Task: estimate the DFT (r2SCAN) result for trigonal Ti₂Ni₁₂Si₇ (P3̄, No. 147).
Answer: formation energy -0.58 eV/atom